[EAM (force field)] rhombohedral Pt7Ag6 [R-3m, rhombohedral], (10-11)-oriented surface, 9.0-Å-thick slab: surface energy = 1.65 J m-2